r2SCAN run on NiAl(210) in Pm-3m, 15.4 Å slab, relaxed in the 1×1 cell, cut between atomic planes 0.64 Å apart, with Ni outermost on one side and Al on the other, on the side cut with Ni outermost, for the Ni atom 2.43 Å below the outermost atom (remark: r2SCAN probably overstates the clean faces' magnetism) finished: outward displacement from the ideal bulk position = -0.03 Å, lateral atomic relaxation from the bulk-truncated position = 0.01 Å, net Bader charge = -1.63 e, nearest Ni–Al separation = 2.451 Å